DFT results

Li2CdFeF7 [Ima2] / PBE+U / a-axis lattice constant 11.32 Å / unit cell dimension b 6.955 Å / c 7.769 Å
rhombohedral Ba3Mn10O17 [R-3m] / PBE+U / magnetic moment 1.40 Bohr magnetons per atom
orthorhombic NaY2CuS4 [Cmcm] / PBEsol / compression modulus 57 GPa
TiTaS2Te2, 2D form / PBEsol / work function Φ 4.69 eV
TaFe2 [P63/mmc] / PBE / volume per atom 13.0 Å³/atom
monoclinic Li4MgCdO4 [C2/m] / MACE-MPA-0 (machine-learned potential) / compression modulus 76 GPa
tetragonal TlAlAs2 [P4/mmm] / PBE+D3(BJ) / volume per atom 21.5 Å³/atom
TiSi2N4 [I-42d] / PET-MAD-S 1.6 (machine-learned potential) / volume per atom 10.5 Å³/atom
trigonal Sn2S3Se [P3m1] / PBEsol+D3(BJ) / conduction-band effective mass 0.32 m_e
KTaO3 [Pm-3m], at 4 GPa / HSE03 / calculated band gap 3.31 eV [observed: KTaO3 (perovskite, Pm-3m) at ambient pressure: band gap = 3.5 eV (approximate)]
orthorhombic NaLaTi2O6 [Pmm2], at 5 GPa / LDA (remark: doubtful) / harmonic mean of the directional hole effective masses 1.185 m_e
In4Se3S [P3m1] / rev-vdW-DF2 / volume per atom 29.1 Å³/atom